According to r2SCAN, the (111) surface of BiInO4 [P2/c] (ending in O over O, from the bulk band edges) has a surface electron affinity χ of 5.7 eV. At the HSE06 level, the (001) surface of Y5Ir2O12 [C2/m] (ending in half a plane of Ir over 2 O, from the bulk band edges) shows a surface electron affinity χ of 5.7 eV.